Calculated properties

1. hydrogen-terminated diamond(100) (2×1), a single H on every dimer atom, etch step (*C)2(*CH)CH + H(g) → (*C)(*CH)CH2 + *C• (H• breaking the C-C back bond), simulation cell with a 1.01 nm² cross-section parallel to the surface: r²SCAN+rVV10 C-H distance at the transition state (a bond that the reaction forms) 1.38 Å, C-C distance at the transition state (a bond that the reaction breaks) 1.84 Å, lower bound on the transition state's imaginary frequency 1271 cm-1